Calculated properties

| formula | space group | case | method | mean phonon thermal conductivity κph for 20 nm grains at 300 K from the Boltzmann transport equation with r2SCAN force constants and an altered mass for one atomic species [W/m·K] |
|---|---|---|---|---|
| AlSiO3 | #162 | temperature: 300, grain: 20, mass of: Si, mass: 70.8 | Boltzmann equation in r²SCAN, with Si's mass set to 70.8 | 10.01 |
| Zn3BeS4 | #121 | temperature: 300, grain: 20, mass of: Be, mass: 65.4 | Boltzmann equation in r²SCAN, with Be's mass set to 65.4 | 3.49 |
| ilmenite-type magnesium metastannate | #148 | temperature: 300, grain: 20, mass of: Mg, mass: 40.1 | Boltzmann equation in r²SCAN, with Mg's mass set to 40.1 | 3.79 |
| Rb2PtC2 | #164 | temperature: 300, grain: 20, mass of: Rb, mass: 300.0 | Boltzmann equation in r²SCAN, with Rb's mass set to 300 | 3.69 |
| CdIn4P4S | #160 | temperature: 300, grain: 20, mass of: Cd, mass: 24.0 | Boltzmann equation in r²SCAN+rVV10, with Cd's mass set to 24 | 3.56 |
| ilmenite-type zinc metagermanate | #148 | temperature: 300, grain: 20, mass of: Zn, mass: 24.3 | Boltzmann equation in r²SCAN, with Zn's mass set to 24.3 | 5.00 |
| zinc-blende ZnTe | - | temperature: 300, grain: 20, mass of: Zn, mass: 24.3 | Boltzmann equation in r²SCAN+rVV10, with Zn's mass set to 24.3 | 4.27 |
| defect chalcopyrite cadmium gallium telluride | - | temperature: 300, grain: 20, mass of: Cd, mass: 65.4 | Boltzmann equation in r²SCAN, with Cd's mass set to 65.4 | 1.12 |
| chalcopyrite BeSiAs2 | #122 | temperature: 300, grain: 20, mass of: Be, mass: 112.4 | Boltzmann equation in r²SCAN+rVV10, with Be's mass set to 112.4 | 3.98 |
| CsPd2O3 | #166 | temperature: 300, grain: 20, mass of: Cs, mass: 23.0 | Boltzmann equation in r²SCAN, with Cs's mass set to 23 | 3.73 |
| Ca4SeS3 | #221 | temperature: 300, grain: 20, mass of: Ca, mass: 24.3 | Boltzmann equation in r²SCAN, with Ca's mass set to 24.3 | 4.93 |
| Zn2TeS | #160 | temperature: 300, grain: 20, mass of: Zn, mass: 24.3 | Boltzmann equation in r²SCAN+rVV10, with Zn's mass set to 24.3 | 3.63 |